intermetallic CaScMg<sub>2</sub>Au<sub>4</sub> (space group R-3m)
functional: r2SCAN meta-GGA
volume-normalised absorption cross-section of a small spherical particle in water over 400–700 nm: 33 μm²/μm³
volume-normalised absorption cross-section of a small spherical particle in water over 700–1350 nm: 2.3 μm²/μm³

Ca<sub>3</sub>Ge<sub>3</sub>V<sub>2</sub>O<sub>12</sub> (space group P-1)
functional: r²SCAN+U
energy above the convex hull: 0.0 meV per atom
mass density: 4.47 g/cm³

yttrium scandium palladium oxide (Y<sub>2</sub>ScPdO) (space group P4/mmm)
functional: r2SCAN meta-GGA
product of resistivity and electron mean free path along the least favourable axis: 23.8 ×10⁻¹⁶ Ω m²

intermetallic Pd<sub>5</sub>Cu<sub>2</sub>Au<sub>5</sub> (space group C2/m)
functional: r2SCAN meta-GGA
cell volume per atom: 15.4 A^3/atom

intermetallic Ta<sub>3</sub>Mo<sub>2</sub>Cr (space group Cmmm)
functional: r2SCAN meta-GGA
chromium electric field gradient (V<sub>zz</sub>): -0.60 ×10²¹ V/m²
electric field gradient asymmetry η at the chromium nucleus: 0.17
Cr quadrupolar coupling constant C<sub>Q</sub> (absolute value): 2.18 MHz
highest zero-field quadrupole resonance frequency of the Cr nuclei: 1.10 MHz

lanthanum yttrium selenide (LaY<sub>2</sub>Se<sub>3</sub>) (space group Immm)
functional: r²SCAN+rVV10
n(La 5d) per atom summed over filled states: 2.3
n(La 4f) per atom summed over filled states: 0.2
occupied La 4f band center relative to the Fermi level: -2.36 eV
n(Y 4d) per atom summed over filled states: 2.1
n(Se 4p) per atom summed over filled states: 4.5
occupied Se 4p band center relative to the Fermi level: -4.98 eV

intermetallic Sr<sub>3</sub>LaIn<sub>2</sub> (space group Pmc2<sub>1</sub>)
functional: r2SCAN meta-GGA
μ_0M_s: 0.012 T
DOS spin polarization at E<sub>F</sub>: -7 %

WZ GaAs
functional: r2SCAN meta-GGA
n(Ga 4s) per atom summed over filled states: 1.1
barycentre of the filled part of the Ga 4s band referenced to the valence band edge E<sub>v</sub>: -7.09 eV
n(Ga 4p) per atom summed over filled states: 1.8
n(As 4s) per atom summed over filled states: 1.4
barycentre of the filled part of the As 4s band referenced to the valence band edge E<sub>v</sub>: -11.12 eV
n(As 4p) per atom summed over filled states: 3.6